Calculated properties

The ligand transfer Cl* + Al(CH3)3 → CH3* + AlCl(CH3)2, which hands CH3 to a top Cu atom (originally bonded to 3 Cl) on CuCl (110) (1.60 nm² cell) was studied in rev-vdW-DF2//r²SCAN+rVV10 (remark: not checked against measurements; the product has a lower form; the whole slab distorted, so it may not be the real surface), where its reaction energy (from the most strongly bound state found to the separated products) equals 1.23 eV. a single Mg-for-Zr substitution 4.3 Å under the terminating Si plane of ZrSi2(021) (axes c < a < b) was studied in RPBE on rescaled rev-vdW-DF2 geometries (remark: the same calculation in rev-vdW-DF2 missed its lab check on pure metals), where its substitution energy (Mg taken from solid Mg, Zr returned to solid Zr) equals 3.09 eV and its segregation energy (from the like site 4.6 Å deep, negative if this site is favored) equals 0.10 eV. Within hybrid DFT (HSE06), interstitial Au in rutile SnO2 (space group P42/mnm) (in the lowest form on its migration path) (remark: not checked against measurements) is found to have a lowest principal value of the elastic dipole (positive if it expands the crystal) (charge +3, Fermi level at the valence band top) of 12.3 eV, a middle principal value of the elastic dipole (positive if it expands the crystal) (charge +3, Fermi level at the valence band top) of 20.8 eV and a highest principal value of the elastic dipole (positive if it expands the crystal) (charge +3, Fermi level at the valence band top) of 30.5 eV. Within HSE06 on r²SCAN geometries, Ni substituting for Si at the Si core of an intrinsic (vacancy-type) Frank partial in SiC (space group P63mc) (4H polytype, Burgers vector 1/4[0001], line along ⟨11-20⟩, fault plane (0001), lowest core structure found, one defect per 12.3 Å of line) (remark: not checked against measurements) is found to have a transition level above the bulk valence band (0/-1, in the bulk) of 0.82 eV and a transition level above the bulk valence band (-1/-2, in the bulk) of 2.28 eV. The (S_O–S_O) defect complex in β-Ga2O3 (space group C2/m) (in its lowest form at each charge) was studied in DFT (r2SCAN) (remark: the pair may not be bound; not checked against measurements), where its lowest principal value of the elastic dipole (positive if it expands the crystal) (charge 0) equals 19.5 eV, its middle principal value of the elastic dipole (positive if it expands the crystal) (charge 0) equals 25.0 eV and its highest principal value of the elastic dipole (positive if it expands the crystal) (charge 0) equals 35.5 eV. Within HSE06-D3(BJ)//r²SCAN+rVV10, the reaction WF5* → WF4* + F* (further dissociation; following WF6 → WF5* + F*; the grafted W is bonded to two O of the surface) on bare monoclinic HfO2(-111) (1.31 nm² cell) (remark: not checked against measurements) is found to have a reaction energy of -0.82 eV and a reaction energy (to the product, at the best site found) of -1.76 eV. The Sc_Y defect in C-type Y2O3 (charge 0, on the Y site with 6 O at 2.28 Å, atom: Y with 6 O at 2.24 to 2.34 Å, 4.0 Å from the defect) was studied in DFT (r2SCAN), where its Bader charge of Y (ground state) equals 2.20 e and its change in the Bader charge of Y (from the perfect crystal) equals 0.00 e. antipolar orthorhombic (Pbca) ZrO2 with Mg on 6.25% of the cation sites and compensating vacancies on 3.12% of the O sites (clamped to the polar phase's (111) plane at +2% biaxial strain, in its own lowest orientation, one quasi-random Zr30Mg2O62 cell) was studied in HSE06 on r²SCAN+rVV10 geometries (remark: not checked against measurements), where its calculated band gap (counting any defect levels) equals 5.14 eV. P on Si's site with added H (charge +2; 2.7 Å into the Si from the interface; nearest its centre are H at 2.0 Å, P at 2.0 Å and Si at 2.0 Å) in a stack of SiO2/Si(001) was studied in PBEsol on HSE06 geometries (remark: atoms' shifts narrowly missed their lab check; one small model of the interface), where its initial-state Si 2p binding-energy shift caused by the defect (one atom 2.0 Å from the defect's centre) equals 1.49 eV, its initial-state Si 2p binding-energy shift caused by the defect (one atom 2.2 Å from the defect's centre) equals 1.51 eV, its initial-state Si 2p binding-energy shift caused by the defect (one atom 2.6 Å from the defect's centre) equals 1.20 eV, its initial-state Si 2p binding-energy shift caused by the defect (one atom 2.8 Å from the defect's centre) equals 0.77 eV, its initial-state Si 2p binding-energy shift caused by the defect (one atom 2.9 Å from the defect's centre) equals 1.48 eV and its initial-state O 1s binding-energy shift caused by the defect (one atom 3.0 Å from the defect's centre) equals 1.19 eV. Within a mean-field microkinetic model on RPBE//rev-vdW-DF2 (worse than guessing on published processes), thermal ALD of CuAl on Al/Cu-terminated η2-CuAl(001) (axes b < c < a) from Cu(hfac)2, then Al(C2H5)3 (doses: 10 Pa for 2 s then 100 Pa for 10 s, with 5 s purges, hfac: hexafluoroacetylacetonate) (remark: this model missed its lab check; the precursor already loosens a ligand as it lands; the model has no sink for the precursor's carbon, so any that stays limits growth; saturation is unsure, as dense layers rebuild the surface; no growth of CuAl, with solid C favoured; that may be false, as this functional puts deposition too far uphill) is found to have a net Al growth per cycle (200 °C) of 0.00 atoms/nm² and a net Cu growth per cycle (200 °C) of 0.00 atoms/nm². Within hybrid DFT (HSE06), F on S's site in free-standing monolayer MoS2 (2H) under 4% biaxial tension is found to have a most stable charge with Fermi level in mid gap of 0.00 e, a highest stable charge of 1 e and a lowest stable charge of 0.00 e. Within rev-vdW-DF2//r²SCAN+rVV10, the reaction HF(g) → F(surface) + 1/2 H2(g) on Ir(111), with a quarter layer of O in fcc hollows (2×2), after adsorbing 15.7 F per nm² (1.02 nm² cell) (remark: r2SCAN+rVV10 missed its lab check; a rebuilt layer, which a real surface needn't reach) is found to have a mean reaction energy (from zero up to this coverage) of 0.69 eV. the reaction AlH3(N(CH3)3)* → AlH3* + N(CH3)3* on Mo(110) precovered with 3.6 N(CH3)2 per nm² (1.12 nm² cell) was studied in harmonic transition-state theory on r²SCAN+rVV10//rev-vdW-DF2 (remark: the same calculation in rev-vdW-DF2 missed its lab check on clean surfaces' barriers; the layer rearranges into a higher form than its reference, and a lower one may exist; it may split as it lands; no saddle, and the path may rise further; may be too fast, as any rise to the separated fragments isn't counted), where its log10 of the forward rate constant in s⁻¹ (200 °C) equals -4.2, its log10 of the forward rate constant in s⁻¹ (300 °C) equals -0.9 and its log10 of the forward rate constant in s⁻¹ (400 °C) equals 1.4. A Si atom (in Cl2HSi; bonded to H and 2 Cl, and to Al of the surface) of reacted SiHCl3 (split into Cl2HSi (on Al) and Cl (on Al)) on clean (111) surface of aluminum (coverage 0.91 per nm²) was studied in PBEsol ΔSCF on r²SCAN+rVV10 geometries (remark: not checked against measurements; other products may be lower), where its core-level Si 2p3/2 binding-energy shift (relative to Si bonded to H and 3 Cl in gaseous SiHCl3, after adding the adsorbate-free surface's work function) equals -4.22 eV. oxygen interstitial near the heterointerface of an amorphous Al2O3 film on amorphous In3GaZn2O8 (2.8 Å into the amorphous In3GaZn2O8 from interface 1, bonded to 1 In + 1 O + 1 Zn at charge +2, bonded to 1 Al + 2 In + 1 Zn at charge -2, Fermi level at the VBM of amorphous In3GaZn2O8, against O2 molecules) was studied in HISS (remark: one site in one model; not checked against measurements), where its formation energy (charge +1) equals -1.27 eV. The (C_Al–Si_Al) defect complex in corundum (Al2O3) (charge +1, spin 1/2, about C3 symmetry, nucleus: O with 1 C at 1.39 Å and 3 Al at 1.97 to 2.17 Å, 1.39 Å from the atom with the most spin, mean of 3 alike) was studied in hybrid DFT (HSE06), where its net p spin on the atom (in its PAW sphere) equals 0.041 electrons.